Compound; Symmetry; System; Functional; Distance from the Si atom to its nearest neighbour, Cd (charge -1) [Å]; Displacement of the Si atom from the lattice site (charge -1) [Å]; Distance from the Si atom to its nearest neighbour, Mg (charge -2) [Å]; Displacement of the Si atom from the lattice site (charge -2) [Å]
CdMg3Te4; P-43m, #215; substitutional silicon impurity at the tellurium site, an ordered alloy; DD-RSH-CAM; 2.54; 0.17; 2.50; 0.18